First-principles data

| Formula | Symmetry | Case | Theory | Remark | Result |
|---|---|---|---|---|---|
| α-aluminum(III) oxide | R-3c, No. 167 | osmium atom occupying an aluminum lattice site (Os_Al), charge -2, spin 1/2, about C1 symmetry, nucleus: O with 4 Al at 1.79 to 2.08 Å, 4.34 Å from the atom with the most spin | r2SCAN on HSE06 geometries | this charge is never the stable one; in a test radical the isotropic part was over 25% off the all-electron value | ¹⁷O isotropic hyperfine coupling constant -9.77 MHz; anisotropic ¹⁷O hyperfine coupling constant b (A∥ = a + 2b) -0.54 MHz |
| monoclinic zirconium(IV) oxide | P21/c, No. 14 | oxygen-niobium pair (O_i–Nb_Zr), charge -2, spin 1/2, about C1 symmetry, nucleus: O with 1 Nb at 2.09 Å, 2 Zr at 2.09 to 2.17 Å and 2 O at 2.32 to 2.37 Å, part of the defect, 2.09 Å from the atom with the most spin | r2SCAN on HSE06 geometries | in a test radical the isotropic part was over 25% off the all-electron value | ¹⁷O isotropic hyperfine coupling constant -3.69 MHz; anisotropic ¹⁷O hyperfine coupling constant b (A∥ = a + 2b) -4.64 MHz |
| alpha-quartz SiO2 | P3221 | Ge on Si's site next to interstitial Na, charge 0, spin 1/2, about C1 symmetry, nucleus: O with 1 Si at 1.60 Å, 1 Ge at 1.91 Å and 1 Na at 2.41 Å, 1.91 Å from the atom with the most spin | PBEsol on HSE06 geometries | this charge is never the stable one | ¹⁷O isotropic hyperfine coupling constant -116 MHz; anisotropic ¹⁷O hyperfine coupling constant b (A∥ = a + 2b) -27.6 MHz; e²qQ/h for ¹⁷O 4.02 MHz; Voronoi atomic spin population ρ 0.177 electrons |
| rutile titanium(IV) oxide | P42/mnm, No. 136 | platinum atom occupying a titanium lattice site (Pt_Ti), charge +1, spin 1/2, about C1 symmetry, nucleus: O with 2 Ti at 1.94 to 2.02 Å and 1 Pt at 1.97 Å, 2.76 Å from the atom with the most spin | DD-PBE0 on HSE06 geometries | - | ¹⁷O isotropic hyperfine coupling constant -0.15 MHz; anisotropic ¹⁷O hyperfine coupling constant b (A∥ = a + 2b) -4.82 MHz; e²qQ/h for ¹⁷O -6.74 MHz; Voronoi atomic spin population ρ 0.028 electrons |
| hexagonal lanthanum sesquioxide | P-3m1, No. 164 | iron atom occupying a lanthanum lattice site (Fe_La), charge +2, spin 7/2, about Cs symmetry, nucleus: O with 5 La at 2.64 to 2.78 Å and 3 O at 2.66 to 3.02 Å, 3.28 Å from the atom with the most spin, mean of 2 alike | HSE06 | - | ¹⁷O isotropic hyperfine coupling constant -6.57 MHz; anisotropic ¹⁷O hyperfine coupling constant b (A∥ = a + 2b) -17.3 MHz; e²qQ/h for ¹⁷O -14.5 MHz; asymmetry parameter of the electric-field-gradient (EFG) tensor 0.02; Voronoi atomic spin population ρ 0.822 electrons; spin-up minus spin-down s occupation in the atom's PAW sphere 0.012 electrons |
| monoclinic hafnium(IV) oxide | - | calcium-carbon pair (Ca_Hf–C_O), charge 0, spin 1, on the O site with 3 Hf at a mean 2.08 Å, about C1 symmetry, nucleus: O with 3 Hf at 2.02 to 2.10 Å, 2.67 Å from the atom with the most spin | DD-PBE0 on HSE06 geometries | - | ¹⁷O isotropic hyperfine coupling constant -11.0 MHz; anisotropic ¹⁷O hyperfine coupling constant b (A∥ = a + 2b) -4.01 MHz; Voronoi atomic spin population ρ 0.052 electrons |
| cubic yttrium sesquioxide | Ia-3, No. 206 | vacancy-calcium pair (V_O–Ca_Y), charge 0, spin 1/2, on the Y site with 6 O at a mean 2.28 Å, about C1 symmetry, nucleus: O with 4 Y at 2.22 to 2.36 Å, 2.22 Å from the atom with the most spin | PBEsol on HSE06 geometries | - | ¹⁷O isotropic hyperfine coupling constant -11.2 MHz; anisotropic ¹⁷O hyperfine coupling constant b (A∥ = a + 2b) -2.68 MHz; e²qQ/h for ¹⁷O 0.80 MHz; Voronoi atomic spin population ρ 0.048 electrons |
| rutile germanium(IV) oxide | - | rhodium atom occupying a germanium lattice site (Rh_Ge), charge +1, spin 1, about D2h symmetry, nucleus: O with 3 Ge at 1.88 to 1.90 Å, 3.92 Å from the atom with the most spin, mean of 8 alike | DD-PBE0 on HSE06 geometries | - | ¹⁷O isotropic hyperfine coupling constant -0.53 MHz; anisotropic ¹⁷O hyperfine coupling constant b (A∥ = a + 2b) -0.66 MHz; e²qQ/h for ¹⁷O 7.96 MHz; Voronoi atomic spin population ρ 0.005 electrons |
| antiferrodistortive strontium titanium trioxide | - | rhenium atom occupying a titanium lattice site (Re_Ti), charge +2, spin 1/2, about C1 symmetry, nucleus: O with 1 Re at 1.96 Å, 1 Ti at 1.99 Å and 2 Sr at 2.73 to 2.80 Å, 1.96 Å from the atom with the most spin | r2SCAN on HSE06 geometries | some of the distortion may be the host's own; in a test radical the isotropic part was over 25% off the all-electron value | ¹⁷O isotropic hyperfine coupling constant -5.59 MHz; anisotropic ¹⁷O hyperfine coupling constant b (A∥ = a + 2b) -7.96 MHz |
| hafnium(IV) silicate (HfSiO4) | I41/amd, No. 141 | vacancy-phosphorus pair (V_Hf–P_Si), charge 0, spin 1/2, about C1 symmetry, nucleus: O with 1 Si at 1.61 Å and 2 Hf at 2.12 to 2.28 Å, 2.75 Å from the atom with the most spin | r2SCAN on HSE06 geometries | this charge is never the stable one; in a test radical the isotropic part was over 25% off the all-electron value | ¹⁷O isotropic hyperfine coupling constant -2.21 MHz; anisotropic ¹⁷O hyperfine coupling constant b (A∥ = a + 2b) -5.32 MHz |
| beta-Ga2O3 | C2/m | Sr on Ga's site, charge 0, spin 1/2, on the Ga site with 6 O at a mean 2.00 Å, about C1 symmetry, nucleus: O with 2 Ga at 1.90 to 2.09 Å and 1 Sr at 2.39 Å, with the most spin | r2SCAN on HSE06 geometries | a lower, rearranged state exists; in a test radical the isotropic part was over 25% off the all-electron value | ¹⁷O isotropic hyperfine coupling constant -108 MHz; anisotropic ¹⁷O hyperfine coupling constant b (A∥ = a + 2b) -90.2 MHz |
| ordered Hf0.5Zr0.5O2 | Pc, No. 7 | titanium-fluorine pair (Ti_Hf–F_O), polar orthorhombic phase, Hf and Zr in alternate (001) planes, charge +2, spin 1/2, on the O site with 1 Hf and 2 Zr at a mean 2.11 Å, about C1 symmetry, nucleus: O with 1 Ti at 1.88 Å, 1 Zr at 2.28 Å and 1 Hf at 2.53 Å, 2.22 Å from the atom with the most spin | PBEsol on HSE06 geometries | - | ¹⁷O isotropic hyperfine coupling constant -31.8 MHz; anisotropic ¹⁷O hyperfine coupling constant b (A∥ = a + 2b) -57.6 MHz; e²qQ/h for ¹⁷O -5.07 MHz; Voronoi atomic spin population ρ 0.378 electrons |